First-principles data

| compound | space group | case | functional | volume [Å³ per atom] |
|---|---|---|---|---|
| ScRh4In3 | Pmmm, orthorhombic | -3% uniaxial strain along [010] | DFT-r2SCAN | 16.4 |
| TaTi | P4/nmm, tetragonal | +1.5% biaxial strain in the (100) plane | DFT-r2SCAN | 17.9 |